Computed values

We ran r2SCAN on a (11-21)-oriented surface of HP-bismuth trioxide and found that its surface energy per unit area is 0.47 J/m2.

When hexagonal Zr4SnC3 (P6_3/mmc) is calculated with r2SCAN, the calculated energy band gap is 0.00 eV.

We ran r2SCAN on a (102)-oriented surface of tetragonal MnFe6Co4Al (P4/nmm) and found that its surface energy per unit area is 2.78 J/m2.

When hexagonal VReSi4 (P6_422) is calculated with r2SCAN, the total magnetic moment per atom is 0.00 Bohr magnetons per atom.

We ran r²SCAN+rVV10 on BaCaTe2 (R-3m) and found that its compression modulus is 37 GPa.

When monoclinic RuOF2 (Cc) is calculated with r2SCAN, the E_f is -1.66 eV/atom.

We ran r2SCAN on ScHfN2 (P4/mmm) and found that its compression modulus is 252 GPa.

We ran HSE06 on Nb3V5O20 (P4) and found that its calculated energy band gap is 2.86 eV.

As measured, NiP2 (C2/c) has a density of 4.62 g/cm³. When monoclinic nickel diphosphide (C2/c) is calculated with r2SCAN, the density ρ is 4.55 g cm⁻³, the energy above the convex hull of competing phases is 20 meV/atom and the atomisation energy per atom is 4.22 eV/atom.

When trigonal SrHfTeO6 (P312) is calculated with r2SCAN, the mean atomic volume is 14.7 A^3/atom.

When tetragonal GeV2O7 (P-42_1m) is calculated with HSE06, the calculated energy band gap is 4.77 eV.

When orthorhombic NaBaAgSiO4 (P2_12_12_1) is calculated with r2SCAN, the E_f is -2.34 eV/atom.